First-principles data

GaNaI₄, 2D slab by r²SCAN => E_vac − E_CBM 4.97 eV
ScYO₃ in P2/m, biaxial ε_∥ = +1%, (001) plane by PET-OMAD-S+D3(BJ) (machine-learned potential) => strain energy 1.066 meV per atom, avg. in-plane stress (+ = tension) 1.441 GPa
Er4NiIn in F-43m by PBE => ΔH_f -0.38 eV atom⁻¹
ScBiAu₂O₄ in P3̄m1 by HSE06 => theoretical bandgap energy 2.23 eV
ZrSnSr₂O₆ in I4/m by r²SCAN => theoretical minimum direct band gap 4.804 eV
YGaAl2N4 in P3m1, on the lattice of InGaAl2N4 by rSCAN => direction-averaged hole mass m_h (harmonic mean) 0.760 m₀
SrKCO₃F in P6̄m2 by LDA => m_e* 0.58 m₀
CrTiC₂ in R3̄m, biaxial ε_∥ = -1.6%, (112̄0) plane by PBEsol => out-of-plane strain ε_⊥ for the (112̄0) orientation 1.022 %